compound	space group	system	method	remark	result
ZrSi₂	Cmcm	Ir diffusion by exchange with a vacancy, replacing Si, paired with a vacancy on the Si sublattice, axis lengths c < a < b	PBEsol on r2SCAN geometries	not checked against measurements; activation energies built on it missed their lab check	E_m along [001] 1.62 eV; upper bound on the migration barrier within the (010) plane 1.62 eV; upper bound on the migration barrier for three-dimensional diffusion 1.95 eV; highest transition-state energy among the impurity hops, referenced to the ground-state impurity–vacancy complex 1.62 eV
NiAl	Pm-3m	Hf migration by the vacancy mechanism, starting from Hf on Ni's site and a vacancy of Ni, whose lowest pair has Hf moved to Al's site	RPBE on r2SCAN geometries	not checked against measurements; an upper bound; activation energies built on it missed their lab check	barrier to long-range 3D migration 2.40 eV; highest transition-state energy among the impurity hops, referenced to the ground-state impurity–vacancy complex 1.04 eV